## amorphous Si83Ba17 oxide
r²SCAN+rVV10 results
remark: a learned potential made the glass
mass per unit volume: 2.926 g/cm³
modulus of elasticity: 53.4 GPa
average number of nearest neighbors per cation: 4.53
bond length (mean): 1.957 Å
ΔE_form: -3.04 eV/atom

## a-In0.05Ge0.38Se0.57
r²SCAN with HSE06's shift results
remark: a learned potential made the glass
refractive index at 1550 nm: 3.035